C13H11BrO2 in P21 / r²SCAN+rVV10 / effective hole mass parallel to b 4.0 m₀ / hole effective mass at 4° from the c axis 11 m₀ / hole mass 4° off the bc-plane normal 23 m₀
O7P2Rb2Sr in C2/c / r²SCAN / hole effective mass at 3° from the a axis 3.9 m₀ / effective hole mass parallel to b 4.2 m₀
AgBaFPo in P4/nmm / r²SCAN+rVV10 / mh* (ab plane) 0.39 m₀
Cs3DySe6Sm2 in C2/m / r²SCAN+rVV10 / m*h,a 0.56 m₀ / effective hole mass parallel to b 0.57 m₀ / effective mass of holes along c* 3.8 m₀